## CrFe2P3 (Pnma)
r²SCAN results
volume per atom: 12.1 A^3/atom

## Cu3HfO5 (C2/m)
r²SCAN results
volume per atom: 11.0 A^3/atom